Simulation summary

crystal, space group, case, theory, remark, engineering tensile strain at the peak stress [%]
hexagonal pentatitanium trisilicide, "P6_3/mcm, No. 193", "structure type Mn5Si3, tensile axis ∥ [10-10], other σ_ij = 0", r2SCAN, not checked against measurements; in r2SCAN an instability sets in before the peak, 25
cubic elemental ruthenium, "Fm-3m, No. 225", under [110] uniaxial tensile stress, PBEsol, not checked against measurements; in r2SCAN an instability sets in before the peak, 15
CdTe, F-43m, "in tension along [221], other stresses relaxed", r2SCAN, not checked against measurements, 20
cubic trimolybdenum silicide, "Pm-3n, No. 223", "structure type Cr3Si, tensile axis ∥ [111], other σ_ij = 0", RPBE, not checked against measurements, 20